{"formula": "slab model of the tetragonal HfO2 (101) surface (P42/nmc, free-standing, 5 cation layers)", "case": "planes indexed using lattice constants 3.6, 3.6, 5.2 Å, after adsorption of 1 NH3 on each face of the 45 Å² cell", "xc": "one-shot HSE06 on r²SCAN+rVV10 orbitals and geometries", "remark": "not checked against measurements; it may have no barrier to the lower form; sensitive to the arrangement of H; only metastable; the k-mesh can miss a band edge", "average ionization potential of the two surfaces [eV]": 6.52, "electron affinity averaged over both surfaces [eV]": 0.56, "computed band gap E_g (counting any surface states) [eV]": 5.96}
{"formula": "freestanding (101)-oriented ZrO2 thin film 8 cation layers thick, cut from the ferroelectric orthorhombic Pca2_1 phase", "case": "polarization along c, per 37 Å² cell: 2 H2O on each side, 1 H⁺ removed from the positive side and added to the negative side", "xc": "one-shot HSE06 on r²SCAN+rVV10 orbitals and geometries", "remark": "this method missed its lab check; sensitive to the arrangement of H; the k-mesh can miss a band edge", "ionisation energy I from bulk E_v at the surface with positive bound charge [eV]": 7.43, "ionization energy from the bulk VBM at the negative polar surface [eV]": 6.42}
{"formula": "freestanding (110)-oriented Hf0.5Zr0.5O2 thin film 7 cation layers thick, cut from the ferroelectric orthorhombic Pca2_1 phase", "case": "polar axis: c, ordering: alternate Hf and Zr planes, adsorbates: none", "xc": "r²SCAN+rVV10", "remark": "the same calculation in HSE06 missed its lab check; the k-mesh can miss a band edge", "ionization energy (IE) from the bulk VBM to the higher of the two faces' vacuum levels [eV]": 6.29, "ionisation energy from the bulk band edge (face with the lower vacuum level) [eV]": 6.15}